Q: What does r2SCAN meta-GGA give for InGa6As7 [R3m]?
A: The crystal density is 5.317 g/cm3, the average nearest-neighbor distance is 2.463 Å, the a is 4.053 Å, the cell length c is 69.64 Å and the average As-site bond length (4 nearest neighbors) is 2.485 Å.

Q: What does r2SCAN meta-GGA give for W4MoGe3 [I4/mcm]?
A: The crystal density is 14.47 g/cm3, the average nearest-neighbor distance is 2.560 Å, the a is 9.848 Å, the cell length c is 4.966 Å and the average W-site bond length (15 nearest neighbors) is 2.939 Å.

Task: estimate the r2SCAN meta-GGA result for Cu2HgPbSe2Te2 [C2].
Answer: crystal density 6.961 g/cm3, average nearest-neighbor distance 2.535 Å, a 13.59 Å, b-axis length 6.100 Å, cell length c 6.098 Å and conventional-cell β 116.5 °

Task: estimate the DFT (PBEsol) result for Lu6AsS4 [Cmcm].
Answer: crystal density 9.508 g/cm3, average nearest-neighbor distance 2.627 Å, a 3.736 Å, b-axis length 12.26 Å, cell length c 19.11 Å and average distance from the Lu site to its first coordination shell 2.682 Å